At the PBE0-D3(BJ)//ωB97X-D3(BJ) level, the gas-phase dissociative electron attachment e⁻ + InH2(OEt) → InH(OEt) + H⁻ (remark: not checked against measurements) shows a thermodynamic energy threshold E_thr at 0 K of 2.22 eV.
At the HSE06 ΔSCF on r2SCAN+rVV10 geometries level, an I atom (bonded to Ti) of intact adsorbed TiI4 on amorphous Al2O3 with 7.2 OH per nm² (coverage 0.90 per nm²) (remark: not checked against measurements; one small patch, and a learned potential made the glass; the surface is metastable, as it has a lower form; partly dissociated, with a bond stretched by over 18%; a bond of the surface opens) shows a core-level I 3d5/2 binding-energy shift (relative to I bonded to Ti in gaseous titanium tetraiodide) of -2.79 eV.
At the HSE06 on r2SCAN+rVV10 geometries level, zinc blende GaN with Mg on 25% of the cation sites and Si on 25% of the cation sites (stress-free, one quasi-random Ga24Mg12Si12N48 cell) (remark: not checked against measurements) shows an energy difference from the wurtzite phase, E − E_wurtzite of 31.4 meV per formula unit.
According to scalar-relativistic r2SCAN, a free pair of neutral sodium and indium atoms (lowest electronic state found, spin-unrestricted) has a N_α − N_β at R = 0.5 Å of 0.00, a N_α − N_β at R = 0.6 Å of 0.00, a N_α − N_β at R = 0.7 Å of 0.00, a N_α − N_β at R = 0.8 Å of 0.00, a N_α − N_β at R = 0.9 Å of 4 and a N_α − N_β at R = 1 Å of 2.